{"formula": "bare Ru(0001) versus amorphous HfO2 with 6.7 OH per nm²", "case": "initial uptake of bis(ethylcyclopentadienyl)ruthenium after the inhibitor (dimethylamino)trimethylsilane (100 Pa; a layer with a one-molecule gap in each cell wherever it stays), precursor at 10 Pa", "xc": "transition-state theory on rev-vdW-DF2//r2SCAN+rVV10 (no better than guessing on published processes)", "remark": "this method missed its lab check on sticking probabilities; first steps on ideal surfaces, not a film's selectivity; one patch of a glass that a learned potential made; this approach missed its lab check on selectivity; uptake on HfO2 is rough; uptake on Ru(0001) may be too high", "base-10 logarithm of the uptake rate on Ru(0001) relative to HfO2 at 150 °C": 24.2, "base-10 logarithm of the uptake rate on Ru(0001) relative to HfO2 at 250 °C": 20.7}